Calculated properties

According to harmonic transition-state theory on rev-vdW-DF2, the reaction TaF2* + H* → TaF* + HF* on Al-terminated Al3Ta(110) (remark: this method missed its lab check on barriers; the saddle is only one stage's, and another may be higher; DFT didn't follow the whole path) has a log10 k<sub>fwd</sub> (s⁻¹ per site, unit coverages) at 200 °C of -5.6, a log10 k<sub>fwd</sub> (s⁻¹ per site, unit coverages) at 300 °C of -2.3, a log10 k<sub>fwd</sub> (s⁻¹ per site, unit coverages) at 400 °C of 0.0 and a log10 of the site-normalized backward rate constant in s⁻¹ at unit coverages, 300 °C of 10.5.
At the harmonic transition-state theory on r²SCAN+rVV10//rev-vdW-DF2 level, the reaction CH3NC(CH3)NCH2* → CH3NC(CH3)NCH* + H* on Ir(111) (remark: the same calculation in rev-vdW-DF2 missed its lab check on barriers) shows a log10 of the rate constant of the forward reaction in s⁻¹ at 200 °C of 5.8, a log10 of the rate constant of the forward reaction in s⁻¹ at 300 °C of 7.0, a log10 of the rate constant of the forward reaction in s⁻¹ at 400 °C of 7.9, a log10 of the site-normalized backward rate constant in s⁻¹ at unit coverages, 300 °C of 6.1 and a log10 of the reactive uptake coefficient per gas-surface collision at T = 300 °C of 0.0.
At the harmonic transition-state theory on rev-vdW-DF2 level, the reaction Al(EtCp)(CH3)2* → Al(CH3)2* + (EtCp)* on Al/Ir-terminated IrAl(110) (remark: this method missed its lab check on barriers) shows a log10 of the rate constant of the forward reaction in s⁻¹ at 200 °C of 7.2, a log10 of the rate constant of the forward reaction in s⁻¹ at 300 °C of 8.3, a log10 of the rate constant of the forward reaction in s⁻¹ at 400 °C of 9.1, a log10 of the site-normalized backward rate constant in s⁻¹ at unit coverages, 300 °C of 7.6 and a log10 of the reactive uptake coefficient per gas-surface collision at T = 300 °C of 0.0.
According to harmonic transition-state theory on optB88-vdW//rev-vdW-DF2, the reaction Mo(CH2CHCH2)Cp(CO)2* → Mo(CH2CHCH2)(CO)2* + (Cp)* on Mo(110) precovered with 2.9 CH2CHCH2 per nm² (in-plane cell area 1.75 nm²) (remark: the same calculation in rev-vdW-DF2 missed its lab check on clean surfaces' barriers; the layer rearranges into a higher form than its reference, and a lower one may exist; an adsorbed state may be short-lived; the search may have missed a lower arrangement of the layer; a lower path may have been missed; only an estimate, as no saddle converged; may be too fast, as any rise to the separated fragments isn't counted; DFT didn't follow the whole path) has a log10 of the rate constant of the forward reaction in s⁻¹ at 200 °C of -15.4, a log10 of the rate constant of the forward reaction in s⁻¹ at 300 °C of -10.0 and a log10 of the rate constant of the forward reaction in s⁻¹ at 400 °C of -6.3.